Computed values

DD-PBE0 on HSE06 geometries predicts that the H–Y complex (H_i–Y_Zr) in baddeleyite (ZrO2) (charge -1, spin 1/2, about C1 symmetry, nucleus: Zr with 7 O at 2.08 to 2.26 Å, 3.24 Å from the atom with the most spin) (remark: hardly checked against measurements for such a metal; this charge is never the stable one; much of the isotropic part may be the PAW potential's error; the isotropic part is numerically unsure by about 3 MHz; the orbital term is left out, and may be large; the isotropic part lacks core polarization) has a ⁹¹Zr Fermi contact term A_iso of 27.3 MHz.